Simulation summary

USiS [#129] | HSEsol | density of states within about 0.2 eV of the Fermi level 0.222 states/eV per atom | spin polarisation near the Fermi level 28.22 % | largest spin moment on one atom 1.854 μB
SrIr2B2 [#70], +4.5% biaxial strain parallel to (001), zero out-of-plane strain | GGA-PBEsol | density of states within about 0.2 eV of the Fermi level 0.211 states/eV per atom | energy relative to the unstrained cell 68.57 meV/atom | mean in-plane stress, positive in tension 14.59 GPa
ordered CuS0.8Te0.2 [#82] | HSE06 | density of states within about 0.2 eV of the Fermi level 0.548 states/eV per atom
Ta2MoGe2Si4 [C2] | GGA-PBEsol | density of states within about 0.2 eV of the Fermi level 0.325 states/eV per atom
CoAgAl6 [#148] | BEEF-vdW | density of states within about 0.2 eV of the Fermi level 0.459 states/eV per atom
YFe2C2 [I4/mmm], on the lattice of LaFe2C2 | WC | density of states within about 0.2 eV of the Fermi level 0.664 states/eV per atom
PtSeTe [#156] | rev-vdW-DF2 | density of states within about 0.2 eV of the Fermi level 0.353 states/eV per atom | mean Fermi velocity 5.269 10⁵ m/s
MgMnRhPt [#216] | HSE06 | density of states within about 0.2 eV of the Fermi level 0.225 states/eV per atom | spin polarisation near the Fermi level -25.23 % | shear modulus (Hill average) 75.85 GPa | Young's modulus (Hill average) 194.0 GPa | elastic constant C11 218.7 GPa | elastic constant C12 110.2 GPa
FeCoSi [#194] | GGA-PBEsol | density of states within about 0.2 eV of the Fermi level 1.043 states/eV per atom | spin polarisation near the Fermi level -43.41 % | largest spin moment on one atom 1.883 μB
Mo3CrAl2C2 [#156] | WC | density of states within about 0.2 eV of the Fermi level 0.663 states/eV per atom
WAlF6 [#225] | LDA | density of states within about 0.2 eV of the Fermi level 1.742 states/eV per atom
Ti5WC2 [#6] | rMS-RPBEl | density of states within about 0.2 eV of the Fermi level 0.715 states/eV per atom
Cu7Si2 [P-3m1], at 12 GPa | HSEsol | density of states within about 0.2 eV of the Fermi level 0.174 states/eV per atom
ScCu4Cd [F-43m] | r²SCAN-L | density of states within about 0.2 eV of the Fermi level 0.496 states/eV per atom
IrRu7 [#225] | OFR2 | density of states within about 0.2 eV of the Fermi level 0.980 states/eV per atom
Nb2TaMo6 [C2/m], -4.5% uniaxial strain along [100], other dimensions held | MS2 | density of states within about 0.2 eV of the Fermi level 0.490 states/eV per atom
PbHgSSe [P2/m] | HSE06 | density of states within about 0.2 eV of the Fermi level 0.152 states/eV per atom
Ti4Mg3 [#139] | r²SCAN | density of states within about 0.2 eV of the Fermi level 0.529 states/eV per atom
Zr3AlC [Pm-3m], -1% biaxial strain in the (001) plane | r²SCAN | density of states within about 0.2 eV of the Fermi level 0.420 states/eV per atom | energy relative to the unstrained cell 3.827 meV/atom | mean in-plane stress, positive in tension -3.383 GPa
Ta2Nb2CrN5 [#187] | r²SCAN | density of states within about 0.2 eV of the Fermi level 0.246 states/eV per atom | spin polarisation near the Fermi level 68.31 % | largest spin moment on one atom 1.218 μB
ZrNbGa [#139] | rSCAN | density of states within about 0.2 eV of the Fermi level 0.805 states/eV per atom
K2Ga2S3Se [#160], constrained to the Tl2Ga2S3Se lattice | LDA | density of states within about 0.2 eV of the Fermi level 0.856 states/eV per atom
Nb2WCo4Ag [#47] | TM | density of states within about 0.2 eV of the Fermi level 0.906 states/eV per atom
Ti4N5 [#87], +3.6% shear, axes [110] and [001] | r²SCAN | density of states within about 0.2 eV of the Fermi level 0.231 states/eV per atom | energy relative to the unstrained cell 7.039 meV/atom | shear stress 6.147 GPa
BiGaTe3 [#160] | GGA-PBEsol | density of states within about 0.2 eV of the Fermi level 0.640 states/eV per atom
La2Rh3Zn [#166] | HSE06 | density of states within about 0.2 eV of the Fermi level 0.349 states/eV per atom | shear modulus (Hill average) 36.10 GPa | Young's modulus (Hill average) 97.72 GPa | elastic constant C11 164.7 GPa | elastic constant C12 59.10 GPa | elastic constant C13 87.41 GPa
Ir7Sn [#225], +2.4% uniaxial strain parallel to [110] | WC | density of states within about 0.2 eV of the Fermi level 0.842 states/eV per atom
YBi [#221] | SCAN | density of states within about 0.2 eV of the Fermi level 0.969 states/eV per atom
RuPtCu2Al2 [#42] | vdW-DF-C09 | density of states within about 0.2 eV of the Fermi level 0.526 states/eV per atom
VWZn [#156], +1% (11-20) biaxial strain | GGA-PBEsol | density of states within about 0.2 eV of the Fermi level 0.783 states/eV per atom | mean Fermi velocity 2.986 10⁵ m/s | energy relative to the unstrained cell 3.375 meV/atom | mean in-plane stress, positive in tension 3.674 GPa
Pd2Si [P-62m], +1.5% uniaxial strain along [11-20], other dimensions held | LDA | density of states within about 0.2 eV of the Fermi level 0.202 states/eV per atom | energy relative to the unstrained cell 2.615 meV/atom | uniaxial stress, positive in tension 3.996 GPa
ThPb [Pm-3m] | MVS | density of states within about 0.2 eV of the Fermi level 1.667 states/eV per atom